Calculated properties

monoclinic NbVS<sub>5</sub> (space group #11) by PET-MAD-S 1.6+D3(BJ) (machine-learned potential) -> Voigt–Reuss–Hill shear modulus 20.42 GPa, VRH Young's modulus 50.88 GPa, maximum zone-centre phonon frequency ω<sub>max</sub> of the modelled cell 510.0 cm⁻¹, Poisson's ratio (Voigt–Reuss–Hill average) 0.246
trigonal Ti<sub>3</sub>TaAl<sub>2</sub>N<sub>2</sub> (space group #156) by PET-MAD-S 1.6 (machine-learned potential) -> Voigt–Reuss–Hill shear modulus 115.7 GPa, VRH Young's modulus 275.4 GPa, C<sub>11</sub> 282.1 GPa, C<sub>12</sub> 56.73 GPa, C<sub>13</sub> 93.74 GPa, C<sub>33</sub> 282.9 GPa